Compound & Symmetry & Case & Method & Result \\
\hline
La4AgZn2Al & R-3m & (10-10) surface, 4.6 Å film & mBEEF & workfunction 2.8 eV \\
Ta₄InC₂As & P6̄m2, #187 & - & DFT-HSE06 & electronic density of states near the Fermi level (within about 0.4 eV) 0.317 states/eV per atom \\